Ru(CO)$_{2}$* → Ru(CO)* + CO* on Ru(0001) precovered with 11.8 O atoms/nm², surface cell area 1.02 nm² / rev-vdW-DF2 (remark: this method puts whole depositions too far uphill) / reaction energy at infinite separation of the adsorbed species -0.17 eV